{"formula": "tetragonal ScTe₄", "sg": "P4/mcc, No. 124", "case": "(100) face, 12.6-Å-thick slab", "xc": "OFR2", "remark": "doubtful: it includes the strain energy of another functional's geometry", "surface energy [J/m2]": 0.21}
{"formula": "tetragonal CoAlGe", "sg": "P4/nmm, No. 129", "case": "(100) face, 9.7-Å-thick slab", "xc": "SOGGA", "remark": "doubtful: it includes the strain energy of another functional's geometry", "surface energy [J/m2]": 1.72}
{"formula": "tetragonal V₅Al₄", "sg": "I4/mmm, No. 139", "case": "(110) face, 12.2-Å-thick slab", "xc": "PET-OMat-S (machine-learned potential)", "surface energy [J/m2]": 1.62}
{"formula": "tetragonal CaNiGe", "sg": "P4/nmm, No. 129", "case": "(100) face, 10.3-Å-thick slab", "xc": "DFT (PBEsol)", "surface energy [J/m2]": 1.03}
{"formula": "hexagonal Mg₃Zr₄", "sg": "P6₃/m, No. 176", "case": "(0001) face, 5.0-Å-thick slab", "xc": "EAM (force field)", "surface energy [J/m2]": 1.23}
{"formula": "tetragonal BaPtGa₃", "sg": "I4mm, No. 107", "case": "(100) face, 11.2-Å-thick slab", "xc": "optB88-vdW", "remark": "doubtful: it includes the strain energy of another functional's geometry", "surface energy [J/m2]": 0.89}
{"formula": "Sc2PdAg", "sg": "Fm-3m", "case": "(110) surface, 9.4 Å film", "xc": "DFT (PBEsol)", "surface energy [J/m2]": 1.28}
{"formula": "tetragonal Sr₄CaZn", "sg": "P4/mmm, No. 123", "case": "(101) face, 11.5-Å-thick slab", "xc": "DFT (PBEsol)", "surface energy [J/m2]": 0.58}